DFT results

compound	symmetry	theory	remark	result
TaZr2Te6 (tantalum zirconium telluride)	P-3m1	HSE06+D3(BJ)	-	volume 26 Å³/atom
CsKPH	P3m1	LDA	doubtful: it relaxed to a cell whose proportions differ from the given one's by over 8%	lowest optical phonon at the zone centre (negative if imaginary) 69.09 cm⁻¹